DFT results

Zn₃Sc₂Si (space group No. 69) was studied in r²SCAN, where its density of states within about 0.4 eV of the Fermi level equals 0.511 states/eV per atom.